Simulation summary

r2SCAN+rVV10 predicts that the reaction [C4H9S]* + MoF6 → F* + [C4H9S]MoF5 at a full inhibitor layer of butanethiol (bound by BuSH → C4H9S* + ½ H2; 5.6 per nm²), less one molecule per cell, on bare (100) face of TiN (surface cell area 1.78 nm²) (remark: not checked against measurements; the reference layer relaxed to a lower form) has a reaction energy from the separated reactants to the separated products of 0.23 eV.
optB88-vdW//r2SCAN+rVV10 predicts that the reaction MoCl5 → MoCl4* + Cl* at a full inhibitor layer of 3-hexyne (bound by hexyne + H* → C6H11*; 2.7 per nm²) on a-TiO₂ (4.1 OH/nm²) (surface cell area 1.46 nm²) (remark: not checked against measurements; one patch of a glass that a learned potential made) has an E(adsorbed products) − E(separated reactants) of -0.81 eV.
r2SCAN+rVV10//rev-vdW-DF2 gives the reaction PtF4* → PtF3* + F* on Si-terminated PtSi(011) (axes b < a < c) (remark: this method puts whole depositions too far uphill) an energy change of the surface reaction, each species adsorbed on its own of -1.57 eV.
HSE06-D3(BJ)//r2SCAN+rVV10 predicts that the reaction Cl* + H* → HCl(g) (recombinative desorption) at the two atoms of one dimer (Si-Cl and Si-H) on otherwise clean Si₀.₂₅Ge₀.₇₅(001)-(2×1) (2.51 nm² supercell) (remark: not checked against measurements; one random arrangement of the alloy) has a reaction energy ΔE_r to the isolated products of 2.79 eV.
rev-vdW-DF2//r2SCAN+rVV10 gives the reaction [C7H5O2]* + HfCl4 → Cl* + [C7H5O2]HfCl3 at a full inhibitor layer of benzoic acid (bound by PhCOOH + NH2* → C7H5O2* + NH3; 4.3 per nm²) on amorphous Si3N4 with 4.3 NH2 and 4.3 NH per nm² (1.16 nm² cell) (remark: not checked against measurements; its edge-sharing tetrahedra may be unusually reactive; one patch of a glass that a learned potential made; the slab has a lower form) an E(adsorbed products) − E(separated reactants) of 0.83 eV and a reaction energy from the separated reactants to the separated products of 0.27 eV.
RPBE//r2SCAN+rVV10 gives the etch step SF6(g) → 3 F (each on 1 Hf) + SF3 (near the surface, with no covalent bond to it), where the SF3 is held as a cation (SF6 breaking its S-F bond) on HfO₂(1̄11) (monoclinic phase, bare surface) (1.31 nm² supercell) (remark: not checked against measurements; its electronic state is in doubt; the path was followed in a higher electronic state) a ΔE_rxn (separated reactants → product) of 0.10 eV.
rev-vdW-DF2//r2SCAN+rVV10 predicts that the etch step (*Si)3SiBr + HF(g) → (*Si)2SiBrF + *SiH (HF breaking the Si-Si back bond) on hydrogen-terminated silicon (111) with one Si-H bond per top-layer atom (cell area 1.15 nm²) (remark: not checked against measurements; other bonds change too) has a ΔE (separated reactants → product) of -0.08 eV.
rev-vdW-DF2 gives the loss of one H atom from adsorbed CH₂N to the Ni(111) surface, leaving HCN* and H* (remark: not checked against measurements) an energy change of the surface reaction, each species adsorbed on its own of -0.11 eV.